crystal; system; method; remark; initial-state Zn 1s binding-energy shift (relative to its element's mean in the defect-free film) [eV]; initial-state Zn 1s binding-energy shift (relative to the same atom without the defect) [eV]
amorphous InGaZnO4 of low density (4.75 g/cm³); "Zn atom (neighbours O at 1.85, 1.96 and 2.03 Å; H at 1.71 Å; nearest metal Zn at 2.50 Å; 1.71 Å from the defect) at an O vacancy holding two H (charge 0; as two H on metals; the missing O was bonded to 1 In and 3 Zn; nearest metals Zn at 1.9 Å, In at 2.0 Å, Zn at 2.1 Å, Zn at 2.9 Å and Zn at 3.1 Å)"; r²SCAN; "not checked against measurements; a learned potential made the glass; with the core hole its sign may differ"; -0.07; 0.07